Simulation summary

crystal & space group & theory & theoretical bandgap [eV] \\
\hline
Np(P2S6)2 & I41/a & HSE06 & 2.2 \\
trigonal Ag$_3$I$_2$Cl & P3m1 & HSE06 & 2.2 \\
orthorhombic AuYS$_2$ & Pnma & r2SCAN & 2.4 \\
orthorhombic AuCa$_2$P & Amm2 & HSE06 & 0.0 \\